First-principles data

Cs2InBiI6 in R-3 was studied in PBEsol, where its harmonic mean of the directional hole effective masses equals 0.058 m0.
KRbCa2As2 in P4mm was studied in PBEsol, where its harmonic mean of the directional hole effective masses equals 0.950 m0 and its median of the optical transition energies equals 3.584 eV.
Ac4CuAg3O4SeS3 in Cm was studied in r2SCAN, where its harmonic mean of the directional hole effective masses equals 0.661 m0 and its formation energy referenced to the I4mm phases of Ac4Cu4O4SeS3 and Ac4Ag4O4SeS3 equals 9.322 meV/atom.
LiCdPSe4 in I-4 was studied in rVV10, where its harmonic mean of the directional hole effective masses equals 0.784 m0.